Calculated properties

ordered W0.75Mo0.25O3 in I4mm, under biaxial strain of -1% in the (110) plane / PBEsol (remark: doubtful) / hole effective mass (harmonic mean over directions): 1.645 m0
AlNaS4Si in I-4, keeping the AgAlSiS4 lattice / PBEsol (remark: doubtful) / hole effective mass (harmonic mean over directions): 1.843 m0
As3LiO8 in C2/m, under biaxial strain of -1.5% in the (001) plane / PBEsol (remark: doubtful) / hole effective mass (harmonic mean over directions): 2.587 m0
In3O6Sc in R-3, applied [11-20]–[0001] shear of +1.8% / PBEsol (remark: doubtful) / hole effective mass (harmonic mean over directions): 2.108 m0
higher manganese silicide Mn4Si7, +0.8% [001] uniaxial strain / LAK (remark: doubtful) / hole effective mass (harmonic mean over directions): 2.475 m0
Br8C10 in P2_1/c / r2SCAN+D3(BJ) / hole effective mass (harmonic mean over directions): 1.791 m0
rhombohedral LaAlO3 in R-3c / r2SCAN / hole effective mass (harmonic mean over directions): 1.626 m0
LiGaSe2 in I-42d / PBEsol / hole effective mass (harmonic mean over directions): 0.429 m0
Cd3HgS3Se in Amm2 / PBEsol+U / hole effective mass (harmonic mean over directions): 0.150 m0
carbon dioxide in P4_2/mnm, pressure: 2 GPa / PBEsol+D3 (remark: doubtful) / hole effective mass (harmonic mean over directions): 2.373 m0
C10H8BrN3O2 in P2_1/m / rVV10 / hole effective mass (harmonic mean over directions): 4.738 m0
GaAlBAs3 in Cm / LDA / hole effective mass (harmonic mean over directions): 0.178 m0
Pb5SnS5Se in Pm / mBJ (remark: doubtful) / hole effective mass (harmonic mean over directions): 0.163 m0
Cl2FLa in R3m, pressure: 8 GPa / r2SCAN+D3(BJ) / hole effective mass (harmonic mean over directions): 0.873 m0
AgSbF4 in P4/mmm / LDA (remark: doubtful) / hole effective mass (harmonic mean over directions): 7.961 m0
Cd4HgSe5 in I-4 / mBJ / hole effective mass (harmonic mean over directions): 0.340 m0
CInOY in P6_3mc / r2SCAN / hole effective mass (harmonic mean over directions): 0.532 m0 / 50th-percentile optical transition energy: 5.126 eV
krypton in Fm-3m / LDA+SOC (remark: doubtful) / hole effective mass (harmonic mean over directions): 2.422 m0
BaPb2SrTe4 in P2/m / LDA / hole effective mass (harmonic mean over directions): 0.264 m0
NaNbO6PbSr in F-43m / r2SCAN (remark: doubtful) / hole effective mass (harmonic mean over directions): 1.483 m0
PtS8Zr3 in P-3m1 / TASK / hole effective mass (harmonic mean over directions): 1.837 m0
HfO6Sr2Zr in Fm-3m, keeping the Sr2ZrTiO6 lattice / r2SCAN+rVV10 / hole effective mass (harmonic mean over directions): 1.177 m0
CsO8ScSe2 in P-3m1 / vdW-DF-cx (remark: doubtful) / hole effective mass (harmonic mean over directions): 3.123 m0
N2Si in Pa-3, +1.2% [001] uniaxial strain / r2SCAN+rVV10 (remark: doubtful) / hole effective mass (harmonic mean over directions): 0.701 m0